Simulation summary

When Li3Au (Fm-3m) (+3% uniaxial strain along [001]) is calculated with DFT-PBEsol, the N(E) within ~0.2 eV of EF is 0.326 states/eV per atom, the mean magnitude of the group velocity on the Fermi surface is 7.355 10⁵ m/s, the orientationally averaged unscreened plasma frequency is 5.978 eV, the unscreened plasma energy in the basal plane is 5.951 eV, the free-carrier plasma energy in the c direction is 6.032 eV and the ΔE vs. the undeformed cell is 0.321 meV atom⁻¹.
When cadmium oxide (No. 225) (at 8 GPa) is calculated with WC (remark: doubtful), the N(E) within ~0.2 eV of EF is 0.039 states/eV per atom.
When SbBN₂ (No. 115) is calculated with DFT-PBE (remark: doubtful: it relaxed to a cell whose proportions differ from the given one's by over 8%), the N(E) within ~0.2 eV of EF is 0.547 states/eV per atom and the mean magnitude of the group velocity on the Fermi surface is 3.918 10⁵ m/s.
We ran PBE+rVV10L on TiRu3Nb2 (P-3m1) and found that its N(E) within ~0.2 eV of EF is 1.181 states/eV per atom.
When L10 PdAu (No. 123) is calculated with DFT-PBE (remark: doubtful), the N(E) within ~0.2 eV of EF is 0.635 states/eV per atom.
We ran DFT-PBE on hexagonal vanadium diboride (+1.5% uniaxial strain along [11-20], other dimensions held) and found that its N(E) within ~0.2 eV of EF is 0.399 states/eV per atom and its mean magnitude of the group velocity on the Fermi surface is 4.950 10⁵ m/s.
When B1 lanthanum monoselenide is calculated with LDA (VWN), the N(E) within ~0.2 eV of EF is 0.609 states/eV per atom and the mean magnitude of the group velocity on the Fermi surface is 6.700 10⁵ m/s.
When TaMo₅Pt₂ (No. 115) is calculated with r2SCAN+rVV10, the N(E) within ~0.2 eV of EF is 1.013 states/eV per atom.
We ran DFT-PBEsol on L12 LuPt3 (Pm-3m) and found that its N(E) within ~0.2 eV of EF is 0.674 states/eV per atom, its mean magnitude of the group velocity on the Fermi surface is 3.944 10⁵ m/s, its orientationally averaged unscreened plasma frequency is 4.910 eV and its orientation-averaged ρλ product is 10.34 10⁻¹⁶ Ω m².
We ran DFT-PBEsol on RuVN₂ (No. 187) and found that its N(E) within ~0.2 eV of EF is 0.709 states/eV per atom, its mean magnitude of the group velocity on the Fermi surface is 3.290 10⁵ m/s, its orientationally averaged unscreened plasma frequency is 5.114 eV, its unscreened plasma energy in the basal plane is 4.947 eV, its free-carrier plasma energy in the c direction is 5.433 eV and its orientation-averaged ρλ product is 7.167 10⁻¹⁶ Ω m².
We ran DFT-PBE on WIr2Cu (P4/mmm) and found that its N(E) within ~0.2 eV of EF is 0.806 states/eV per atom and its mean magnitude of the group velocity on the Fermi surface is 5.163 10⁵ m/s.
When L12 Pt3In (Pm-3m) (-1.5% biaxial strain in the (001) plane) is calculated with DFT-PBE, the N(E) within ~0.2 eV of EF is 0.722 states/eV per atom and the mean magnitude of the group velocity on the Fermi surface is 3.996 10⁵ m/s.
We ran DFT (r2SCAN) on D022 NbAl3 (I4/mmm) and found that its N(E) within ~0.2 eV of EF is 0.116 states/eV per atom, its orientation-averaged ρλ product is 79.47 10⁻¹⁶ Ω m² and its bulk resistivity × MFP, basal plane is 84.71 10⁻¹⁶ Ω m².
We ran optB88-vdW on BAlNP (No. 25) and found that its N(E) within ~0.2 eV of EF is 0.180 states/eV per atom and its mean magnitude of the group velocity on the Fermi surface is 7.913 10⁵ m/s.
We ran AM05+SOC on WTiN (No. 31) (on the lattice of ZrTiN) and found that its N(E) within ~0.2 eV of EF is 0.690 states/eV per atom.
When rutile iridium oxide is calculated with DFT (LDA), the N(E) within ~0.2 eV of EF is 0.468 states/eV per atom.